Calculated properties

With r2SCAN meta-GGA, we obtain for ScAlTa2O8 (P2) a ⟨d⟩ from the Al site to its 6 NNs of 1.944 Å.
Calculations on ordered Sc0.6Al0.4N (C2/m) with DFT (PBEsol) yield a ⟨d⟩ from the Al site to its 6 NNs of 2.111 Å.